Calculated properties

r2SCAN run on cubic Si (#227), silver interstitial at the 30° Shockley partial, Burgers vector 1/6⟨112⟩, line along ⟨110⟩, glide plane (111), core structure: glide set, with its core atoms paired along the line, one defect per 15.4 Å of line (remark: this method missed its lab check) finished: binding energy to the dislocation (positive if they attract, charge +1) = 1.33 eV